{"compound": "Zn impurity in Al14Ga22N36", "method": "VASP (PBE+U)", "log10 of the hole capture coefficient [cm³/s]": -5.12, "luminescence energy [eV]": 2.99, "radiative electron capture coefficient [10⁻¹³ cm³/s]": 0.553}
{"compound": "Ca impurity in GaN", "method": "HSE06 multiphonon capture (equal parabolas, linear coupling) plus radiative capture", "log10 of the hole capture coefficient [cm³/s]": -5.49}